Zr4Si4As2SeS (Amm2) was studied in DFT (r2SCAN), where its enthalpy of formation equals -0.9 eV per atom.
Cs₄Cd₆S₉ (P1) was studied in G0W0 from r²SCAN (with r²SCAN's spin-orbit coupling added), where its computed minimum direct band gap (G0W0+SOC) equals 3.39 eV and its computed ΔEg (direct minus fundamental, SOC-corrected G0W0) equals 0.02 eV.